When TiCl4 adsorbed on fluorinated monoclinic ZrO2(001), with 7.5 bridging F per nm² (coverage 0.93 per nm², intact) is calculated with r²SCAN+rVV10 (remark: not checked against measurements), the adsorption energy (negative if bound) is -1.95 eV. When AlMe3 adsorbed on bare rutile TiO2(110) (adsorbed without dissociation, 0.87/nm²) is calculated with rev-vdW-DF2//r²SCAN+rVV10 (remark: not checked against measurements; partly dissociated, with a bond stretched by over 18%; depends on the slab's thickness; counts from the monomer, though the vapour can be largely dimers; at best metastable, as a reacted form is lower in r2SCAN+rVV10), the adsorption energy (negative if bound) is -1.26 eV. We ran r²SCAN+rVV10 on HCl adsorbed on α-cristobalite SiO2(101) with 4.9 single silanols per nm² (coverage 0.61 per nm², intact) (remark: this method missed its lab check) and found that its adsorption energy (negative if bound) is -0.43 eV. We ran r²SCAN+rVV10//rev-vdW-DF2 on N2 adsorbed on the NiSi (010) facet terminated by nickel and silicon (b axis shortest, c axis longest) (remark: the same calculation in rev-vdW-DF2 missed its lab check) and found that its adsorption energy E_ads (negative = bound) is -0.40 eV and its ΔEf [NH3(g)/H2(g) reference] is 1.58 eV. We ran r²SCAN+rVV10 on NH3 adsorbed on chlorinated α-Al2O3(0001), with 5.1 terminal Cl and 5.1 bridging OH per nm² (adsorbed without dissociation, 0.73/nm²) (remark: not checked against measurements; at best metastable, as a reacted form is lower in r2SCAN+rVV10) and found that its adsorption energy (negative if bound) is -1.03 eV. We ran optB88-vdW//rev-vdW-DF2 on HF(ads) on O-precovered Ru(0001) with an O areal density of 9.8 × 10^14 cm⁻² (1.02 nm² of surface per periodic cell) (remark: the same calculation in rev-vdW-DF2 missed its lab check on clean surfaces) and found that its adsorption energy E_ads (negative = bound) is -0.48 eV. When EtNH2 adsorbed on bare Co(0001) (adsorbed without dissociation, 1.19/nm²) is calculated with rev-vdW-DF2 (remark: the same calculation in r2SCAN+rVV10 missed its lab check), the adsorption energy (negative if bound) is -1.11 eV. When CH3CH2CH2CH3 on (131)-oriented C54 TiSi2 with a mixed Si/Ti terminating layer (crystal axes chosen so that a < b < c) is calculated with optB88-vdW//rev-vdW-DF2 (remark: the same calculation in rev-vdW-DF2 missed its lab check), the adsorption energy E_ads (negative = bound) is -0.82 eV and the ΔEf [CH4(g)/H2(g) reference] is 1.14 eV. We ran rev-vdW-DF2 on H2O* on Mo(110) (remark: this method missed its lab check) and found that its adsorption energy E_ads (negative = bound) is -0.68 eV. When AlMe2(OiPr) adsorbed on Si(100)-(2×1), with one Cl on each dimer atom (adsorbed without dissociation, 0.85/nm²) is calculated with ωB97M-V//r²SCAN+rVV10 (remark: not checked against measurements; counts from the monomer, though the vapour can be largely dimers; at best metastable, as a reacted form is lower in r2SCAN+rVV10), the adsorption energy (negative if bound) is -0.53 eV. When aniline adsorbed on fluorinated β-Ga2O3(010), with 2.9 terminal F and 8.7 bridging F per nm² (adsorbed without dissociation, 0.73/nm²) is calculated with r²SCAN+rVV10 (remark: not checked against measurements; the surface is metastable, as it has a lower form; a bond of the surface opens), the adsorption energy (negative if bound) is -2.27 eV. We ran r²SCAN+rVV10 on MgCp2 adsorbed on bare Pt(111) (adsorbed without dissociation, 0.94/nm²) (remark: this method missed its lab check; partly dissociated, with a bond stretched by over 18%) and found that its adsorption energy (negative if bound) is -2.58 eV. When WO2F* on W(110) is calculated with rev-vdW-DF2 (remark: this method missed its lab check), the adsorption energy E_ads (negative = bound) is -5.22 eV and the formation energy relative to W(s), HF(g), H2O(g) and H2(g) is -3.44 eV. We ran RPBE-D3//r²SCAN+rVV10 on HfCp2Me2 adsorbed on amorphous Si3N4 with 4.3 NH2 and 4.3 NH per nm² (adsorbed without dissociation, 0.86/nm²) (remark: not checked against measurements; one small patch, and a learned potential made the glass; the surface is metastable, as it has a lower form) and found that its adsorption energy (negative if bound) is -0.83 eV. We ran rev-vdW-DF2 on RuCp2 adsorbed on TiN(111), with a full layer of O in the places of the next N (adsorbed without dissociation, 1.08/nm²) (remark: not checked against measurements; an idealized termination; a bond of the surface opens) and found that its adsorption energy (negative if bound) is -0.57 eV. We ran HSE06-D3//r²SCAN+rVV10 on atomic F adsorbed on hydroxylated hexagonal La2O3(0001), with 10.0 OH per nm² (at an adsorbate coverage of 0.83 per square nanometre) (remark: not checked against measurements; one of several forms of this termination; the surface is metastable, as it has a lower form) and found that its adsorption energy (negative if bound) is -3.17 eV and its E_ads (vs. ½ F2) is -2.40 eV. When pyridine adsorbed on hydroxylated bixbyite In2O3(111), with 3.4 bridging OH per nm² (coverage 0.56 per nm², intact) is calculated with r²SCAN+rVV10 (remark: not checked against measurements), the adsorption energy (negative if bound) is -1.18 eV. When AlMe3 adsorbed on bare InP(110) (coverage 0.68 per nm², intact) is calculated with RPA+rSE@PBEsol//r²SCAN+rVV10 (remark: not checked against measurements; counts from the monomer, though the vapour can be largely dimers), the adsorption energy (negative if bound) is -1.34 eV. We ran rev-vdW-DF2//r²SCAN+rVV10 on AlMe3 adsorbed on bare amorphous HfO2 (adsorbed without dissociation, 0.84/nm²) (remark: not checked against measurements; one small patch, and a learned potential made the glass; counts from the monomer, though the vapour can be largely dimers) and found that its adsorption energy (negative if bound) is -2.03 eV. We ran HSE06-D3//r²SCAN+rVV10 on CH4/h-BN (freestanding monolayer) (adsorbed without dissociation, 0.74/nm²) (remark: not checked against measurements) and found that its adsorption energy (negative if bound) is -0.13 eV. We ran rev-vdW-DF2 on Al(CH3O)Cl2 adsorbed on Al-terminated Al3Ta(110) (remark: this method missed its lab check) and found that its adsorption energy E_ads (negative = bound) is -2.83 eV and its E_f [Al(s)/CH4(g)/H2O(g)/HCl(g)/H2(g) references] is -4.46 eV. We ran r²SCAN+rVV10//rev-vdW-DF2 on CH3* on Al/Ir-terminated IrAl(110) (remark: the same calculation in rev-vdW-DF2 missed its lab check) and found that its adsorption energy E_ads (negative = bound) is -1.93 eV and its ΔEf [CH4(g)/H2(g) reference] is 0.42 eV. We ran HSE06-D3//r²SCAN+rVV10 on RuCp2 adsorbed on bare Cu2O(111) (adsorbed without dissociation, 0.81/nm²) (remark: not checked against measurements) and found that its adsorption energy (negative if bound) is -1.29 eV. When MoO2Cl* on tetragonal MoSi2(110) (Mo/Si termination) is calculated with r²SCAN+rVV10//rev-vdW-DF2 (remark: the same calculation in rev-vdW-DF2 missed its lab check), the adsorption energy E_ads (negative = bound) is -4.57 eV and the formation energy relative to Mo(s), HCl(g), H2O(g) and H2(g) is -2.63 eV.